Simulation summary

compound	symmetry	system	functional	phonon-limited resistivity at 77 K by Ziman's formula in r2SCAN, with any correction for spin-orbit coupling [μΩ cm]
PtBa2Ge3	P6/mmm, #191	spin-orbit: if heavy	the Boltzmann equation for a metal (r2SCAN, scaled by Ziman's formula, with PBEsol's spin-orbit correction)	17.72
AlW3V4	Im-3m, #229	spin-orbit: if heavy	the Boltzmann equation for a metal (r2SCAN, scaled by Ziman's formula, with PBEsol's spin-orbit correction)	1.07
BiCu2Y5	I4/mcm, #140	-	the Boltzmann equation for a metal (r2SCAN, scaled by Ziman's formula, with PBEsol's spin-orbit correction)	32.75
moncheite (PtTe2)	-	-	the Boltzmann equation for a metal (r2SCAN, scaled by Ziman's formula, with PBEsol's spin-orbit correction)	7.27
Hf6O	R-3, #148	-	the Boltzmann equation for a metal (r2SCAN, scaled by Ziman's formula, with PBEsol's spin-orbit correction)	11.55
W3Nb5	Im-3m, #229	spin-orbit: if heavy	the Boltzmann equation for a metal (r2SCAN, scaled by Ziman's formula, with PBEsol's spin-orbit correction)	1.38
NbTa	Cmmm, #65	-	the Boltzmann equation for a metal (r2SCAN, scaled by Ziman's formula, with PBEsol's spin-orbit correction)	3.43
Ir2Ni	Immm, #71	-	the Boltzmann equation for a metal (r2SCAN, scaled by Ziman's formula, with PBEsol's spin-orbit correction)	1.95
Sn4As3	R-3m, #166	-	the Boltzmann equation for a metal (r2SCAN, scaled by Ziman's formula, with PBEsol's spin-orbit correction)	4.76
SnV2C MAX phase	P6_3/mmc, #194	-	the Boltzmann equation for a metal (r2SCAN, scaled by Ziman's formula, with PBEsol's spin-orbit correction)	2.65
Bi5Sc6Te	C2/m, #12	-	the Boltzmann equation for a metal (r2SCAN, scaled by Ziman's formula, with PBEsol's spin-orbit correction)	3.93
A15 V3Sb	-	-	the Boltzmann equation for a metal (r2SCAN, scaled by Ziman's formula, with PBEsol's spin-orbit correction)	12.96